Simulation summary

gaseous PdH⁺, singlet, cation of: palladium monohydride / ωB97X-D3(BJ) / Hirshfeld charge on Pd: 0.91 e / Hirshfeld charge on H: 0.09 e
gaseous Pd(acac)⁺, singlet, cation of: (acetylacetonato)palladium / ωB97X-D3(BJ) / Hirshfeld charge on Pd: 0.83 e / Hirshfeld charge of the acetylacetonate ligand: 0.17 e
gaseous PdOF⁻, triplet, anion of: fluorooxopalladium / ωB97X-D3(BJ) / Hirshfeld charge on Pd: 0.17 e / Hirshfeld charge on O: -0.58 e / Hirshfeld charge on F: -0.59 e / unpaired spin population on palladium from Hirshfeld analysis: 0.99 / unpaired spin population on oxygen from Hirshfeld analysis: 0.94 / unpaired spin population on fluorine from Hirshfeld analysis: 0.07
gaseous PdCl2⁺, quartet, cation of: palladium dichloride / ωB97X-D3(BJ) / Hirshfeld charge on Pd: 0.82 e / per-atom Cl Hirshfeld charge: 0.09 e / unpaired spin population on palladium from Hirshfeld analysis: 1.42 / Hirshfeld atomic spin population of each Cl: 0.79